Simulation summary

Crystal  System  Theory  Remark  Reaction Gibbs energy at 25 °C and 1 bar partial pressure of each gas [eV]  Reaction Gibbs energy at 400 °C and 1 bar partial pressure of each gas [eV]  Reaction Gibbs energy at 900 °C and 1 bar partial pressure of each gas [eV]
amorphous SiBCN (hydrogen content 8 at.%, cell composition Si₂₈B₂₄N₅₄C₈H₁₀)  reaction B-C + H2O → B-OH + H-C of one molecule with one B-C bond, at one 1.42 Å bond picked for a low transition state, with the attacked B bonded to 1 N and 1 C, and the leaving C to 1 B and 2 Si at angles of 117° and 125° to the bond  r2SCAN+rVV10  this method missed its lab check on reaction energies; the glass is a bond-switching model; this glass's gap and easiest reactions may be those of defects; the molecule splits at another bond first; the attacked bond doesn't fully break  -1.55  -0.92  -0.10
hydrogenated a-SiC containing 42 atom % H (Si₄₀C₄₄H₆₀ supercell)  reaction Si-Si + H2O → Si-OH + H-Si of one molecule with one Si-Si bond, at one 2.4 Å bond picked for a low transition state, with the attacked Si bonded to 3 C and 1 Si, and the leaving Si to 3 C and 1 Si at angles of 96°, 101° and 118° to the bond  r2SCAN+rVV10  this method missed its lab check on reaction energies; the glass is a bond-switching model  0.15  0.78  1.59